{"formula": "near-interfacial V_Si center in a SiO2-on-Si(111) stack", "case": "site bonded to 1 O + 3 Si, 0.9 Å into Si from interface 1", "xc": "DFT-HSE06", "remark": "one site in one model; shallow levels aren't counted; includes a wider rearrangement of the stack; the carrier is trapped on other atoms nearby; its rebonding leaves an atom further out short of a bond; a broken-symmetry spin state", "stable charge with the Fermi level at the VBM of Si [e]": 0.00}